First-principles data

Mg2CdZnTe4 (#156), neutral vacancy on the Cd sublattice, simulation box of 32 atoms | GGA-PBEsol | mean outward shift of the defect site's first shell of neighbours: -0.266 Å | largest shift of a host atom: 0.331 Å
Mg3Zn3Al4N8 (C2) | GGA-PBEsol (remark: doubtful: the cell and its end members may not have kept one structure) | energy of mixing from Mg3Al2N4 and Zn3Al2N4 in the C2/c structure: 20.95 meV/atom
Ba2ZrSnO6 (#225), neutral Zr-on-Ba antisite, relative to the pure elements, supercell of 40 atoms | GGA-PBEsol | formation energy: 4.20 eV
Sc2Ni2Sn(100) (#127), 3.5 Å slab | GGA-PBEsol | mean distance to the nearest neighbour: 2.476 Å | distance between the film's outermost nuclei: 2.212 Å | shortest distance between two atoms: 2.453 Å
IrCu(11-20) (#187), 4.0 Å slab | PET-OMAD-S (machine-learned potential) | surface energy: 2.60 J/m2
face-centered cubic Ag(001), 12.2 Å slab | PET-OMAD-S (machine-learned potential) | surface energy: 1.16 J/m2 [measured: Ag (Fm-3m): mean surface energy 1.12 J/m² (at the melting point)]
AuGaSeTe (R3m) | GGA-PBEsol | density of states within about 0.2 eV of the Fermi level: 0.190 states/eV per atom | mean Fermi velocity: 3.936 10⁵ m/s
WTiO4(100) (#119), 7.8 Å slab | GGA-PBEsol | mean distance to the nearest neighbour: 1.884 Å | distance between the film's outermost nuclei: 6.747 Å | shortest distance between two atoms: 1.786 Å